{"compound": "bare θ-TaN(0001), ending in Ta", "system": "surface Ta atom (bonded to 3 N, and to Ru of the adsorbate; level with the adsorbate-free surface's top heavy atom; one of 3 alike) beside reacted RuO4 (split into Ru (on Ta) and 4 × O (on Ta)), coverage 1.12 per nm²", "method": "PBEsol ΔSCF on r2SCAN+rVV10 geometries", "remark": "its lab check passed, but had no case like this; the surface is metastable, as it has a lower form; other products may be lower", "Ta 4f7/2 BE shift from the substrate signal [eV]": -0.56}